Crystal & Case & Theory & Calculated band gap at Γ for a periodic sheet of 72 atoms [eV] \\
\hline
one molecule of CO on a suspended single-layer h-BN nanosheet with a V6 pore (one hexagon removed) whose 6 edge atoms are each decorated with one H & in its physisorption well on the way in & HSE06-D3(BJ) on r2SCAN+rVV10 geometries & 5.16 \\